First-principles data

| compound | space group | functional | remark | result |
|---|---|---|---|---|
| Sr6Te2SeI6 | C2/m | r²SCAN | doubtful: it includes the strain energy of another functional's geometry | E_f -2.12 eV/atom |
| Ga2Al2PSb3 | Cm | PET-MAD-S 1.6 (machine-learned potential) | - | V/N 26.7 A^3/atom |